When the band of the less bonded N-H stretch of hydrogen-bonded NH2 bonded to Hf and Si (one mode per cell) at the reacting site before the step N-H* + N-HfCl3* → (N)2HfCl2* + HCl (earlier: HfCl4 binds at N-H and loses Cl as HCl) on β-Si₃N₄(0001) (NH₂: 6.0 nm⁻², NH: 6.0 nm⁻²) (simulation cell of 1.5 nm²) is calculated with rev-vdW-DF2 (remark: not checked against measurements), the IR band intensity per simulation cell (electric field along the surface normal) is 0.3 km/mol.